Calculated properties

a mean-field microkinetic model on rev-vdW-DF2 (worse than guessing on published processes) run on thermal ALD of Ni on Ni(111) using Ni(CH₂CHCH₂)₂ and O₃, doses: 10 Pa for 2 s then 100 Pa for 10 s, with 5 s purges (remark: this model missed its lab check; the growth of metal is probably false, as such processes give oxides; may miss an oxide, with no Hubbard U; the model has no sink for the precursor's carbon, so any that stays limits growth; saturation is unsure, as dense layers rebuild the surface; by-products leave only because the model's crowding weakens their binding; self-limited growth) finished: net growth per cycle (GPC) of Ni at 200 °C = 2.2 atoms/nm²
a mean-field microkinetic model on optB88-vdW//rev-vdW-DF2 (worse than guessing on published processes) run on three-step thermal ALD of NiSi on Ni,Si-terminated NiSi (111) with Ni(N,N'-dimethylacetamidinate)2 first, SiCl₄ second and H₂ third, doses: 10 Pa for 2 s then 100 Pa for 10 s then 100 Pa for 10 s, with 5 s purges, Me-amd: N,N'-dimethylacetamidinate (remark: this model missed its lab check; growth from the precursor alone may be false; the precursor already loosens a ligand as it lands; the model has no sink for the precursor's carbon, so any that stays limits growth; unlimited, CVD-like growth from an endless supply of gas, off the film's composition, with solid C favoured; the precursor alone deposits more if its residues can form a compound) finished: net growth per cycle (GPC) of Ni at 200 °C = 1.6 atoms/nm², net growth per cycle (GPC) of Si at 200 °C = 0.00 atoms/nm²